{"formula": "Sn2P2S6", "sg": "Pc", "case": "at 300 K", "xc": "r2SCAN+rVV10", "frequency at which the normalised accumulated lattice thermal conductivity reaches 50% [1/cm]": 24, "frequency at which the normalised accumulated lattice thermal conductivity reaches 90% [1/cm]": 63}